{"formula": "aluminum chloride", "sg": "No. 148", "case": "two-dimensional (2D) nanosheet, 1-layer-thick film", "xc": "r²SCAN+D3(BJ)", "CBM effective mass [mₑ]": 1.32}